formula; case; theory; remark; result
the reaction CH3C(O)CHC(CH2)O* + O* → CH2C(O)CHC(CH2)O* + OH* on Pt(111); -; rev-vdW-DF2; the barrier may be too low, as DFT didn't follow the whole path; "carbon-hydrogen distance in the activated complex (bond being broken) 1.59 Å; transition-state H–O distance for the bond being formed 1.10 Å; magnitude of the imaginary frequency at the transition state in the rigid-slab approximation 297 cm-1; q_ads(TS), net Bader charge -1.02 e; ZPE correction to the forward barrier -0.12 eV"
amorphous InGaZnO4; "O atom (neighbours Zn at 1.94 Å (which has 5 O), Zn at 2.00 Å (4 O), In at 2.06 Å (5 O), Zn at 2.20 Å (6 O); 3.27 Å from the defect) at an O vacancy holding one H (charge -1; as H on metal; the missing O was bonded to 3 In and 1 Ga; nearest metals In at 2.1 Å, In at 2.3 Å, Ga at 2.4 Å, In at 2.6 Å and Ga at 3.7 Å)"; LAK on r²SCAN geometries; "such values missed their lab check; a learned potential made the glass; metals trap two of the electrons, and in HSE06 such forms are almost never as stable as charge +1"; "C_Q(¹⁷O) -3.32 MHz; quadrupolar asymmetry parameter η_Q 0.63"